{"compound": "SnF2 (tin fluoride)", "space_group": "P4_2/mnm", "method": "HSE06@PBE", "theoretical band gap [eV]": 3.65}
{"compound": "wolframite-type MnReO4", "method": "r²SCAN", "theoretical gap between filled and empty bands at the mesh's k-points, which can be wider than the band gap (0 if under 0.1 eV) [eV]": 0.00}
{"compound": "RbCaV3O9 (rubidium calcium vanadium oxide)", "space_group": "P-6c2", "method": "PBE+U", "magnetic moment [μB/atom]": 0.00}
{"compound": "ZnSn5O6 (zinc tin oxide)", "space_group": "Pm", "system": "under 2.5 GPa", "method": "r2SCAN+D3(BJ)", "volume [Å³/atom]": 15.2}
{"compound": "HfZrTi2O8 (hafnium zirconium titanium oxide)", "space_group": "C2/m", "system": "ε_biax = +0.5% in the (100) plane", "method": "GGA-PBE", "theoretical band gap [eV]": 2.06}
{"compound": "intermetallic HfTiW2Mo2", "space_group": "Imm2", "method": "PET-MAD-S 1.6 (machine-learned potential)", "shear modulus (Hill average) [GPa]": 78.20, "Young's modulus (Hill average) [GPa]": 204.3}
{"compound": "Ir3Si (iridium silicide)", "space_group": "Pm-3m", "system": "with the lattice vectors of Ni3Si", "method": "GGA-PBE", "density of states within about 0.2 eV of the Fermi level [states/eV per atom]": 0.687, "mean Fermi velocity [10⁵ m/s]": 3.925, "shear modulus (Hill average) [GPa]": 345.4, "Young's modulus (Hill average) [GPa]": 923.6, "elastic constant C11 [GPa]": 1225, "elastic constant C12 [GPa]": 803.7}
{"compound": "ordered SnS0.5Se0.5", "system": "nanosheet", "method": "PBE0@PBE", "ionization potential [eV]": 4.73}
{"compound": "ordered Mg0.5Hg0.5F2", "space_group": "Cmmm", "system": "ε_biax = +0.8% in the (100) plane", "method": "GGA-PBE", "longest distance from Mg to its first shell of neighbours [Å]": 2.084, "strain normal to the (100) plane [%]": -0.458}
{"compound": "NbMo3S8", "space_group": "Pmm2", "method": "r2SCAN+D3(BJ)", "volume [Å³/atom]": 18.2}
{"compound": "ZrMoO5 (zirconium molybdenum oxide)", "space_group": "I4mm", "system": "under 5 GPa", "method": "HSEsol", "theoretical band gap [eV]": 2.21}
{"compound": "ordered Sc0.5In0.5N", "space_group": "P3m1", "method": "GGA-PBE", "remark": "doubtful", "hole mass (harmonic mean over directions) [m_e]": 0.556}